Relaxed structures from a DFT study of a Ge vacancy near the interface of SiO2 on relaxed Si0.25Ge0.75(001)

They can include metastable forms and reference structures, such as a clean host or a free molecule. Learned potentials proposed many of the starting structures, and made any amorphous part.

A periodic cell (Ge69H4O72Si66, charge -1, net moment 1 μB), relaxed in r2SCAN:
211
Lattice="11.2212 0 0 0 11.2212 0 0.0683 0.5976 30.4881" pbc="T T T"
O 10.728 5.346 0.19
O 3.667 0.03 0.329
O 11.161 0.31 0.35
O 5.337 9.284 0.43
Ge 6.788 1.145 0.549
Ge 1.709 7.404 0.564
Si 4.828 4.799 0.742
Si 6.709 6.37 0.751
Si 0.974 1.472 0.883
Si 10.123 10.368 0.867
Si 9.674 4.383 0.988
Si 5.866 8.369 1.695
Si 2.848 0.385 1.75
Ge 5.728 2.914 1.932
Ge 2.921 5.763 1.912
Ge 0.164 8.698 2.039
Ge 8.419 0.157 2.148
Ge 8.367 5.766 2.332
Ge 11.007 2.84 2.352
Ge 4.182 1.635 3.319
Ge 4.329 7.229 3.279
Ge 7.006 9.797 3.3
Ge 1.736 10.101 3.293
Ge 1.451 4.36 3.362
Ge 9.881 7.314 3.446
Ge 7.1 4.154 3.57
Ge 9.801 1.26 3.941
Ge 5.58 0.108 4.672
Si 2.968 8.635 4.729
Si 2.821 2.987 4.792
Ge 5.621 5.727 4.791
Ge 0.034 5.792 4.771
Si 8.447 8.652 4.816
Si 8.464 2.9 5.055
Ge 1.265 1.416 5.797
Si 9.766 10.284 5.883
Si 4.149 4.407 6.141
Ge 7.067 7.188 6.133
Ge 1.452 7.297 6.071
Ge 6.914 1.551 6.219
Si 9.873 4.394 6.215
Si 4.236 10.002 6.154
Ge 11.211 8.819 7.347
Ge 2.782 0.236 7.423
Ge 0.1 2.932 7.443
Ge 8.419 0.176 7.542
Ge 2.79 5.838 7.526
Ge 5.634 8.619 7.524
Ge 5.527 3.034 7.561
Ge 8.469 5.804 7.562
Ge 9.843 1.632 8.92
Ge 1.413 4.375 8.93
Ge 4.204 7.235 8.947
Ge 9.841 7.331 8.883
Ge 1.441 10.043 8.913
Ge 4.143 1.611 8.961
Ge 7.041 4.38 8.962
Ge 7.035 9.992 8.974
Si 8.47 3.009 10.338
Ge 11.204 5.815 10.301
Si 2.824 8.635 10.335
Ge 5.603 0.202 10.356
Si 2.817 3.041 10.363
Ge 5.594 5.794 10.35
Si 8.433 8.637 10.351
Ge 11.227 11.42 10.355
Ge 7.071 1.636 11.74
Si 4.196 4.402 11.735
Si 9.809 4.4 11.714
Ge 1.434 7.193 11.704
Ge 7.02 7.226 11.73
Si 4.21 10.006 11.714
Si 9.803 10.006 11.7
Ge 1.438 1.652 11.758
Ge 11.167 8.579 13.048
Ge 5.644 3.086 13.123
Ge 8.409 5.767 13.109
Ge 2.882 11.425 13.12
Ge 8.469 11.401 13.143
Ge 11.22 3.063 13.168
Ge 2.809 5.755 13.165
Ge 5.568 8.614 13.15
Ge 1.375 9.984 14.391
Ge 4.328 1.64 14.547
Ge 9.819 7.131 14.525
Ge 7.074 9.956 14.548
Ge 9.827 1.64 14.591
Ge 6.987 4.49 14.647
Ge 4.126 7.219 14.605
Ge 1.432 4.379 14.693
Si 2.646 8.621 15.898
Si 8.492 8.563 15.917
Ge 0.066 11.38 15.923
Si 2.867 2.903 16.017
Si 8.413 3.044 15.956
Ge 5.75 11.401 15.974
Ge 5.556 5.946 16.115
Ge 11.226 5.855 16.107
Ge 3.76 10.398 17.002
Si 2.027 0.885 17.096
Si 10.297 9.55 17.1
Si 7.216 1.577 17.329
Si 0.818 7.863 17.252
Si 4.264 4.314 17.356
Si 7.049 7.41 17.416
Ge 9.89 4.233 17.451
H 10.911 3.19 17.932
O 8.415 0.945 18.303
O 7.735 6.303 18.387
Si 5.539 2.679 18.522
O 3.32 5.094 18.502
O 6.474 8.557 18.466
H 3.957 10.044 18.474
O 9.884 9.978 18.647
O 1.848 0.821 18.762
O 1.006 7.716 18.907
O 4.363 1.606 18.95
Si 8.871 5.505 19.21
Si 8.993 11.109 19.384
O 0.9 5.211 19.614
Si 2.929 1.584 19.697
Si 2.394 4.628 19.747
O 2.295 3.046 19.847
O 9.943 6.595 19.784
O 6.179 3.184 19.927
Si 0.326 6.687 19.958
Si 6.641 9.171 19.957
O 7.687 10.398 20.037
O 9.936 0.618 20.509
O 8.138 4.824 20.499
O 5.195 9.693 20.506
Si 6.694 4.269 20.985
O 7.149 8.033 21.015
O 5.58 5.44 21.058
O 3.183 0.98 21.16
O 2.977 5.125 21.16
O 3.952 7.512 21.294
O 0.69 7.081 21.48
Si 4.212 5.975 21.718
Si 4.406 8.994 21.748
Si 10.546 11.454 21.972
O 3.112 9.831 22.212
O 10.086 9.922 22.183
O 0.939 11.475 22.184
O 6.844 3.499 22.389
Si 2.548 11.352 22.368
Si 6.935 8.014 22.625
O 5.524 8.786 22.933
O 9.889 1.193 23.092
Si 0.497 6.806 23.057
O 6.92 6.492 23.158
O 4.21 5.804 23.327
O 11.035 5.375 23.381
O 8.126 8.735 23.405
Si 9.681 9.098 23.501
O 10.683 7.869 23.665
O 3.082 0.664 23.8
O 1.904 6.933 23.833
Si 6.553 3.057 23.911
O 5.177 2.232 24.061
Si 9.314 1.902 24.427
O 7.709 2.03 24.369
O 9.922 3.375 24.511
Si 3.202 6.259 24.515
Si 10.161 4.943 24.678
Si 7.18 5.915 24.655
O 6.532 4.43 24.79
O 8.777 5.769 24.82
O 9.813 9.97 24.814
Si 4.077 1.367 24.874
O 2.814 4.964 25.385
O 3.934 7.349 25.454
O 3.195 2.398 25.742
O 6.544 6.989 25.699
O 9.705 1.101 25.779
O 4.766 11.538 25.912
O 10.999 5.214 26.026
Si 10.249 10.828 26.07
O 0.644 10.841 26.205
Si 5.201 7.567 26.444
Si 3.241 3.838 26.458
O 5.221 9.133 26.864
O 4.693 4.153 27.091
Si 4.543 10.576 27.218
O 9.628 10.134 27.396
O 2.94 10.453 27.438
Si 10.761 5.094 27.616
Si 1.45 11.023 27.607
O 2.232 3.812 27.693
O 5.044 6.676 27.784
O 1.359 1.358 27.992
O 9.255 5.577 27.982
O 10.963 3.552 28.116
Si 5.278 5.131 28.237
O 0.612 6.094 28.316
O 6.84 4.725 28.363
Si 1.183 2.881 28.478
O 5.152 11.175 28.611
O 0.668 10.141 28.719
Si 10.328 9.663 28.784
Si 8.106 5.401 29.107
O 10.345 8.077 29.066
Si 0.229 6.994 29.623
O 4.548 4.954 29.665
H 7.579 2.27 29.8
O 7.557 6.804 29.751
O 9.516 10.383 29.974
O 1.47 2.958 30.055
O 8.706 4.448 30.291
Si 5.187 11.352 30.256
H 2.773 8.99 30.446

A periodic cell (Ge69H4O72Si66), relaxed in r2SCAN:
211
Lattice="11.2212 0 0 0 11.2212 0 0.0683 0.5976 30.4881" pbc="T T T"
H 2.706 8.444 0.013
O 10.734 5.388 0.235
O 11.162 0.338 0.354
O 5.344 9.302 0.43
O 3.633 11.218 0.388
Ge 6.748 1.173 0.51
Ge 1.688 7.48 0.621
Si 4.808 4.832 0.723
Si 6.698 6.391 0.744
Si 0.962 1.514 0.874
Si 10.109 10.413 0.872
Si 9.661 4.415 0.993
Si 5.858 8.383 1.692
Si 2.833 0.452 1.781
Ge 5.732 2.952 1.899
Ge 2.901 5.791 1.911
Ge 8.363 0.173 2.103
Ge 0.147 8.798 2.131
Ge 10.983 2.86 2.347
Ge 8.354 5.798 2.333
Ge 4.235 1.655 3.306
Ge 1.444 4.367 3.349
Ge 4.306 7.257 3.272
Ge 7.004 9.798 3.297
Ge 1.728 10.215 3.436
Ge 9.881 7.326 3.458
Ge 7.074 4.19 3.554
Ge 9.701 1.289 3.867
Ge 5.589 0.101 4.678
Si 2.873 3.012 4.741
Ge 0.038 5.793 4.768
Ge 5.606 5.754 4.789
Si 2.963 8.642 4.767
Si 8.444 8.654 4.819
Si 8.418 2.914 5.034
Ge 1.465 1.356 5.788
Si 9.762 10.28 5.889
Si 4.158 4.416 6.15
Ge 7.09 7.164 6.137
Ge 1.448 7.286 6.085
Ge 6.913 1.543 6.223
Si 9.879 4.36 6.177
Si 4.288 9.961 6.173
Ge 0.072 2.835 7.38
Ge 11.206 8.804 7.354
Ge 2.85 0.164 7.468
Ge 8.407 0.154 7.546
Ge 2.787 5.822 7.531
Ge 5.664 8.573 7.543
Ge 5.534 3.027 7.561
Ge 8.494 5.766 7.557
Ge 9.843 1.584 8.92
Ge 1.42 4.302 8.881
Ge 9.848 7.302 8.881
Ge 1.44 10.008 8.925
Ge 4.172 1.603 8.977
Ge 7.053 4.363 8.962
Ge 4.21 7.207 8.956
Ge 7.044 9.96 8.986
Si 8.479 2.986 10.332
Ge 11.209 5.759 10.273
Si 2.83 8.605 10.34
Si 2.815 3.01 10.361
Ge 5.604 5.771 10.356
Si 8.445 8.607 10.355
Ge 5.615 11.393 10.364
Ge 11.238 11.393 10.365
Ge 7.085 1.609 11.739
Si 4.203 4.373 11.729
Si 9.816 4.372 11.711
Ge 1.443 7.143 11.688
Ge 7.028 7.204 11.736
Si 4.214 9.98 11.717
Si 9.813 9.974 11.703
Ge 1.444 1.626 11.765
Ge 11.177 8.535 13.039
Ge 5.653 3.058 13.118
Ge 8.419 5.743 13.108
Ge 2.891 11.4 13.123
Ge 8.479 11.373 13.143
Ge 11.226 3.04 13.169
Ge 2.818 5.724 13.163
Ge 5.575 8.592 13.154
Ge 1.384 9.95 14.382
Ge 4.338 1.615 14.547
Ge 9.827 7.106 14.528
Ge 9.832 1.617 14.59
Ge 6.994 4.468 14.641
Ge 4.131 7.194 14.6
Ge 7.08 9.937 14.55
Ge 1.437 4.357 14.693
Si 8.501 8.544 15.915
Si 2.653 8.597 15.895
Ge 0.074 11.352 15.91
Si 2.875 2.882 16.01
Si 8.419 3.026 15.952
Ge 5.76 11.383 15.978
Ge 11.233 5.833 16.11
Ge 5.563 5.925 16.107
Ge 3.769 10.374 16.995
Si 2.035 0.863 17.086
Si 10.302 9.534 17.102
Si 7.222 1.568 17.333
Si 4.267 4.298 17.348
Si 0.824 7.846 17.252
Si 7.053 7.395 17.412
Ge 9.896 4.212 17.452
H 10.916 3.164 17.925
O 8.427 0.938 18.295
O 7.739 6.28 18.369
Si 5.538 2.668 18.524
O 3.319 5.09 18.479
O 6.481 8.543 18.457
H 3.964 10.02 18.467
O 9.896 9.977 18.643
O 1.854 0.802 18.748
O 4.367 1.585 18.935
O 1.01 7.703 18.904
Si 8.873 5.491 19.205
Si 9.001 11.105 19.384
O 0.903 5.2 19.601
Si 2.932 1.573 19.685
Si 2.398 4.62 19.729
O 2.3 3.038 19.809
O 9.945 6.583 19.768
O 6.159 3.189 19.929
Si 6.644 9.165 19.949
Si 0.327 6.673 19.955
O 7.689 10.391 20.02
O 9.934 0.621 20.509
O 8.136 4.811 20.489
O 5.196 9.688 20.491
Si 6.686 4.277 20.982
O 5.585 5.461 21.048
O 7.153 8.03 21.009
O 2.988 5.111 21.14
O 3.183 0.987 21.153
O 3.932 7.515 21.269
O 0.686 7.062 21.476
Si 4.208 5.983 21.7
Si 4.398 8.993 21.731
Si 10.546 11.47 21.977
O 3.111 9.838 22.199
O 10.082 9.941 22.195
O 0.94 11.487 22.18
O 6.829 3.516 22.389
Si 2.548 11.358 22.362
Si 6.932 8.018 22.619
O 5.511 8.774 22.917
O 9.899 1.218 23.097
Si 0.489 6.808 23.057
O 6.936 6.498 23.159
O 4.203 5.824 23.31
O 11.039 5.374 23.4
O 8.109 8.761 23.399
Si 9.669 9.105 23.501
O 10.659 7.865 23.645
O 3.084 0.671 23.794
O 1.896 6.952 23.832
Si 6.548 3.076 23.913
O 5.177 2.245 24.069
Si 9.316 1.92 24.434
O 7.713 2.058 24.362
Si 3.2 6.281 24.502
O 9.94 3.384 24.562
Si 10.169 4.956 24.704
Si 7.184 5.928 24.659
O 6.525 4.448 24.794
O 8.779 5.774 24.843
O 9.809 9.954 24.829
Si 4.07 1.38 24.87
O 2.821 4.985 25.378
O 3.934 7.37 25.441
O 3.183 2.412 25.736
O 6.545 7.009 25.699
O 9.679 1.099 25.783
O 4.75 11.554 25.919
O 11.01 5.256 26.048
Si 10.229 10.832 26.073
O 0.624 10.857 26.215
Si 3.24 3.854 26.445
Si 5.197 7.586 26.433
O 5.209 9.15 26.872
O 4.69 4.159 27.089
Si 4.52 10.588 27.216
O 9.61 10.149 27.409
O 2.919 10.463 27.442
Si 10.772 5.136 27.636
Si 1.433 11.043 27.61
O 2.228 3.836 27.683
O 5.037 6.692 27.775
O 1.347 1.38 28.001
O 9.263 5.617 27.999
O 10.965 3.594 28.142
Si 5.272 5.149 28.222
O 6.836 4.748 28.367
O 0.615 6.136 28.361
Si 1.184 2.908 28.472
O 5.106 11.193 28.623
O 0.654 10.164 28.733
Si 10.315 9.689 28.792
Si 8.101 5.43 29.103
O 10.325 8.106 29.099
O 4.537 4.978 29.654
Si 0.214 7.04 29.658
H 7.561 2.28 29.769
O 7.55 6.831 29.754
O 9.512 10.404 29.994
O 1.486 2.983 30.053
O 8.702 4.48 30.295
Si 5.149 11.364 30.26

A periodic cell (Ge69H4O72Si66, charge +1, net moment 1 μB), relaxed in r2SCAN:
211
Lattice="11.2212 0 0 0 11.2212 0 0.0683 0.5976 30.4881" pbc="T T T"
O 10.631 5.578 0.149
O 11.161 0.35 0.367
Ge 6.708 1.194 0.535
Ge 1.687 7.497 0.515
O 5.397 9.314 0.464
O 3.613 11.149 0.48
Si 4.809 4.841 0.705
Si 6.701 6.4 0.725
Si 0.995 1.519 0.817
Si 10.1 10.418 0.845
Si 9.662 4.512 0.9
Si 5.906 8.392 1.72
Si 2.786 0.419 1.838
Ge 5.681 2.967 1.938
Ge 2.924 5.851 1.858
Ge 0.11 8.719 2.021
Ge 8.387 0.22 2.085
Ge 11.07 3.05 2.131
Ge 8.332 5.774 2.326
Ge 1.477 4.433 3.322
Ge 4.316 7.277 3.278
Ge 7.072 9.841 3.332
Ge 4.181 1.639 3.36
Ge 9.878 7.297 3.427
Ge 1.613 10.109 3.392
Ge 9.79 1.618 3.598
Ge 7.031 4.213 3.58
Ge 5.604 0.105 4.691
Si 2.928 8.618 4.742
Si 2.865 3.077 4.756
Ge 0.049 5.8 4.768
Ge 5.593 5.77 4.786
Si 8.502 8.637 4.833
Ge 0.149 0.248 4.978
Si 8.437 2.954 4.989
Ge 1.482 7.228 6.126
Ge 7.09 7.178 6.129
Si 4.224 9.989 6.124
Ge 7.011 1.49 6.196
Si 4.199 4.385 6.167
Si 9.9 4.357 6.162
Si 9.879 9.996 6.192
Ge 0.095 2.842 7.439
Ge 5.587 2.957 7.54
Ge 2.772 11.364 7.503
Ge 8.479 5.741 7.59
Ge 2.827 5.766 7.554
Ge 0.023 8.576 7.565
Ge 5.626 8.592 7.56
Ge 8.458 11.33 7.59
Ge 1.448 4.283 8.925
Ge 4.16 1.576 8.954
Ge 9.873 1.554 8.957
Ge 7.054 4.316 8.972
Ge 4.221 7.182 8.971
Ge 9.836 7.176 9.002
Ge 7.05 9.94 8.998
Ge 1.437 9.96 8.994
Si 2.839 2.977 10.389
Si 8.482 2.959 10.361
Ge 5.616 5.74 10.375
Ge 11.211 5.685 10.364
Si 2.865 8.567 10.389
Si 8.433 8.569 10.396
Ge 5.613 11.352 10.379
Ge 11.241 11.357 10.421
Ge 1.453 7.114 11.728
Si 9.803 9.94 11.739
Ge 1.463 1.594 11.792
Ge 7.077 1.584 11.758
Si 4.215 4.35 11.754
Si 9.825 4.303 11.768
Ge 7.031 7.166 11.766
Si 4.23 9.95 11.752
Ge 5.66 3.039 13.149
Ge 8.427 5.708 13.139
Ge 11.178 8.507 13.072
Ge 11.243 2.989 13.215
Ge 2.829 5.694 13.196
Ge 5.589 8.558 13.189
Ge 8.472 11.347 13.172
Ge 2.905 11.373 13.153
Ge 1.394 9.929 14.404
Ge 4.348 1.589 14.577
Ge 9.836 1.585 14.627
Ge 9.836 7.069 14.553
Ge 4.139 7.167 14.628
Ge 7.084 9.908 14.58
Ge 1.447 4.327 14.725
Ge 7.001 4.444 14.676
Si 8.513 8.515 15.928
Si 2.664 8.577 15.912
Ge 0.083 11.323 15.935
Si 2.891 2.861 16.039
Si 8.431 3.008 15.983
Ge 5.763 11.356 16.006
Ge 11.243 5.802 16.137
Ge 5.568 5.906 16.137
Ge 3.774 10.35 17.025
Si 2.045 0.844 17.115
Si 10.312 9.501 17.113
Si 7.225 1.546 17.349
Si 0.837 7.823 17.258
Si 4.269 4.287 17.385
Si 7.063 7.38 17.429
Ge 9.907 4.192 17.49
H 10.929 3.143 17.955
O 8.441 0.902 18.279
O 7.746 6.256 18.376
O 3.304 5.083 18.493
O 6.503 8.542 18.458
H 3.972 9.992 18.493
Si 5.552 2.658 18.553
O 9.902 9.939 18.648
O 1.864 0.795 18.771
O 1.032 7.7 18.903
O 4.369 1.59 18.962
Si 8.887 5.494 19.229
Si 9.021 11.085 19.383
Si 2.933 1.579 19.712
O 0.901 5.218 19.653
O 2.289 3.04 19.824
Si 2.393 4.624 19.759
O 9.952 6.606 19.761
O 6.215 3.17 19.938
Si 0.332 6.702 19.974
Si 6.663 9.158 19.956
O 7.712 10.383 20.033
O 9.978 0.622 20.468
O 8.16 4.82 20.516
O 5.217 9.689 20.489
Si 6.71 4.271 20.997
O 5.594 5.442 21.029
O 7.165 8.009 21
O 3.189 0.997 21.179
O 3 5.112 21.162
O 3.962 7.514 21.257
O 0.672 7.159 21.478
Si 4.232 5.983 21.7
Si 4.423 8.99 21.731
Si 10.565 11.482 21.951
O 3.136 9.834 22.201
O 10.044 9.973 22.175
O 0.955 11.457 22.188
O 6.844 3.52 22.405
Si 2.564 11.348 22.379
Si 6.947 7.989 22.612
O 5.541 8.77 22.912
O 9.924 1.267 23.036
Si 0.514 6.912 23.066
O 6.919 6.472 23.158
O 4.241 5.842 23.311
O 11.026 5.497 23.384
O 8.15 8.685 23.389
Si 9.669 9.155 23.506
O 10.766 8.013 23.717
O 3.106 0.656 23.81
O 1.944 6.999 23.796
Si 6.576 3.07 23.928
O 5.195 2.255 24.08
O 7.729 2.025 24.354
Si 9.34 1.975 24.366
O 9.871 3.477 24.403
Si 3.227 6.316 24.485
Si 10.155 5.021 24.662
Si 7.191 5.94 24.67
O 6.585 4.438 24.819
O 9.684 10.077 24.797
Si 4.085 1.393 24.876
O 8.791 5.867 24.86
O 2.826 5.02 25.348
O 3.94 7.408 25.436
O 9.811 1.23 25.727
O 3.182 2.438 25.708
O 6.535 7.015 25.708
O 11.011 5.2 26.018
Si 10.23 10.922 26.016
O 4.765 11.591 25.952
O 0.624 10.801 26.141
Si 3.237 3.883 26.407
Si 5.195 7.611 26.438
O 5.219 9.172 26.89
O 4.683 4.179 27.068
Si 4.517 10.605 27.227
O 9.584 10.312 27.375
O 2.911 10.469 27.41
Si 1.427 11.06 27.528
O 2.211 3.879 27.633
Si 10.767 5.139 27.604
O 1.32 1.413 27.84
O 5.011 6.715 27.779
O 9.26 5.644 27.955
O 10.966 3.621 28.179
Si 5.26 5.168 28.2
O 6.83 4.787 28.329
O 0.608 6.162 28.299
Si 1.195 2.911 28.403
Si 10.298 9.786 28.723
O 0.639 10.257 28.701
O 5.057 11.196 28.665
O 10.331 8.191 28.937
Si 8.095 5.469 29.054
Si 0.193 7.128 29.536
O 4.548 4.969 29.645
O 7.551 6.864 29.736
H 7.468 2.361 29.791
O 1.588 2.885 29.968
O 9.495 10.435 29.965
O 8.697 4.517 30.246
Si 5.126 11.361 30.297
H 2.764 9.112 30.475

A periodic cell (Ge69H4O72Si66, charge +1, net moment 1 μB), relaxed in r2SCAN:
211
Lattice="11.2212 0 0 0 11.2212 0 0.0683 0.5976 30.4881" pbc="T T T"
O 10.737 5.419 0.19
O 3.674 0.053 0.325
O 11.189 0.32 0.355
O 5.345 9.324 0.44
Ge 6.795 1.17 0.507
Ge 1.736 7.426 0.511
Si 4.836 4.821 0.704
Si 6.717 6.397 0.713
Si 0.984 1.51 0.844
Si 10.125 10.395 0.833
Si 9.677 4.437 0.946
Si 2.873 0.439 1.729
Si 5.887 8.394 1.678
Ge 5.743 2.938 1.896
Ge 2.929 5.79 1.886
Ge 0.133 8.684 2.005
Ge 8.42 0.18 2.114
Ge 11.021 2.906 2.281
Ge 8.364 5.792 2.308
Ge 4.331 7.255 3.248
Ge 1.842 9.946 3.161
Ge 4.231 1.64 3.303
Ge 1.461 4.387 3.326
Ge 7.04 9.811 3.293
Ge 9.892 7.302 3.443
Ge 7.09 4.187 3.537
Ge 9.797 1.364 3.819
Ge 5.612 0.111 4.665
Si 2.859 3.016 4.731
Ge 0.052 5.789 4.768
Ge 5.628 5.756 4.793
Si 2.972 8.622 4.78
Si 8.477 8.658 4.81
Si 8.456 2.93 5.025
Ge 1.404 1.507 5.923
Si 9.8 10.21 5.973
Si 4.176 4.407 6.139
Ge 7.092 7.191 6.138
Ge 1.457 7.27 6.097
Ge 6.952 1.544 6.202
Si 9.875 4.396 6.194
Si 4.277 10.002 6.152
Ge 11.226 8.766 7.41
Ge 2.823 0.176 7.472
Ge 0.068 2.934 7.47
Ge 2.815 5.818 7.536
Ge 5.657 8.611 7.534
Ge 8.442 0.182 7.556
Ge 5.56 3.021 7.552
Ge 8.483 5.793 7.569
Ge 9.854 1.611 8.95
Ge 1.44 4.362 8.938
Ge 9.844 7.294 8.918
Ge 1.447 10.014 8.947
Ge 4.175 1.616 8.967
Ge 7.055 4.371 8.966
Ge 4.225 7.223 8.953
Ge 7.059 9.981 8.978
Si 8.48 3.002 10.35
Ge 11.218 5.788 10.319
Si 2.831 3.021 10.371
Ge 5.612 5.785 10.36
Si 2.846 8.616 10.351
Si 8.446 8.627 10.365
Ge 0.026 11.409 10.383
Ge 5.624 11.412 10.364
Ge 7.085 1.629 11.749
Si 4.213 4.389 11.737
Si 9.823 4.381 11.728
Ge 1.456 7.172 11.713
Ge 7.036 7.216 11.741
Si 4.232 9.99 11.718
Si 9.817 9.992 11.712
Ge 1.457 1.639 11.774
Ge 5.659 3.077 13.129
Ge 8.427 5.755 13.115
Ge 11.183 8.558 13.054
Ge 2.907 11.414 13.126
Ge 11.238 3.051 13.18
Ge 2.827 5.738 13.172
Ge 5.586 8.604 13.159
Ge 8.483 11.39 13.151
Ge 1.397 9.969 14.386
Ge 9.837 7.114 14.531
Ge 4.348 1.628 14.552
Ge 9.841 1.631 14.598
Ge 7.004 4.484 14.65
Ge 4.144 7.206 14.605
Ge 7.088 9.948 14.552
Ge 1.449 4.369 14.701
Si 2.666 8.612 15.892
Si 8.51 8.553 15.91
Ge 0.084 11.367 15.912
Si 2.888 2.893 16.013
Si 8.431 3.043 15.958
Ge 5.767 11.393 15.978
Ge 11.242 5.841 16.113
Ge 5.572 5.937 16.112
Ge 3.779 10.386 16.998
Si 2.047 0.876 17.088
Si 10.311 9.54 17.092
Si 0.837 7.857 17.243
Si 7.231 1.576 17.328
Si 4.278 4.31 17.355
Si 7.064 7.406 17.411
Ge 9.91 4.222 17.461
H 10.933 3.172 17.919
O 8.441 0.938 18.271
O 7.754 6.287 18.359
O 6.491 8.555 18.447
Si 5.551 2.676 18.528
O 3.322 5.103 18.472
H 3.979 10.028 18.467
O 9.901 9.976 18.629
O 1.863 0.812 18.744
O 4.372 1.602 18.933
O 1.026 7.72 18.89
Si 8.887 5.51 19.208
Si 9.01 11.109 19.37
O 0.909 5.221 19.596
Si 2.936 1.588 19.685
Si 2.401 4.634 19.726
O 2.299 3.051 19.796
O 9.957 6.609 19.756
O 6.198 3.185 19.922
Si 0.34 6.697 19.948
Si 6.652 9.175 19.942
O 7.697 10.403 20.006
O 9.952 0.627 20.482
O 8.153 4.829 20.49
O 5.204 9.697 20.479
Si 6.707 4.279 20.98
O 5.594 5.452 21.031
O 7.163 8.037 20.996
O 2.995 5.121 21.135
O 3.187 1 21.151
O 3.954 7.518 21.258
O 0.701 7.101 21.463
Si 4.224 5.985 21.69
Si 4.41 8.998 21.721
Si 10.554 11.466 21.952
O 3.118 9.84 22.182
O 10.084 9.937 22.16
O 0.946 11.483 22.169
O 6.853 3.517 22.384
Si 2.553 11.358 22.352
Si 6.941 8.021 22.607
O 5.526 8.787 22.906
Si 0.507 6.833 23.042
O 9.892 1.211 23.064
O 6.929 6.5 23.143
O 4.222 5.824 23.299
O 11.048 5.4 23.361
O 8.128 8.745 23.388
Si 9.682 9.114 23.479
O 10.693 7.894 23.65
O 3.092 0.666 23.784
O 1.916 6.959 23.814
Si 6.562 3.072 23.905
O 5.182 2.253 24.053
Si 9.321 1.923 24.397
O 7.715 2.04 24.36
O 9.923 3.399 24.474
Si 3.215 6.282 24.486
Si 10.169 4.963 24.649
Si 7.193 5.929 24.64
O 6.546 4.444 24.787
O 8.791 5.794 24.813
O 9.808 9.992 24.791
Si 4.081 1.381 24.851
O 2.829 4.984 25.357
O 3.946 7.368 25.432
O 3.192 2.407 25.724
O 6.558 7.003 25.691
O 9.735 1.135 25.753
O 4.769 11.557 25.9
O 11.012 5.216 26.004
Si 10.257 10.856 26.033
O 0.653 10.843 26.184
Si 3.245 3.853 26.421
Si 5.211 7.584 26.418
O 5.229 9.148 26.857
O 4.692 4.159 27.076
Si 4.547 10.589 27.192
O 9.628 10.179 27.371
O 2.947 10.471 27.441
Si 10.768 5.112 27.586
Si 1.455 11.04 27.579
O 2.229 3.84 27.657
O 5.045 6.697 27.767
O 1.352 1.375 27.97
O 9.265 5.609 27.96
O 10.966 3.583 28.127
Si 5.274 5.151 28.202
O 0.612 6.122 28.297
Si 1.192 2.902 28.438
O 6.836 4.745 28.357
O 5.156 11.188 28.598
Si 10.328 9.703 28.745
O 0.67 10.168 28.709
O 10.336 8.118 29.049
Si 8.108 5.433 29.067
O 4.546 4.979 29.643
Si 0.217 7.035 29.578
O 7.568 6.837 29.728
H 7.602 2.311 29.78
O 1.506 2.968 30.022
O 9.519 10.413 29.953
Si 5.19 11.374 30.225
O 8.714 4.489 30.266
H 2.809 9.028 30.441
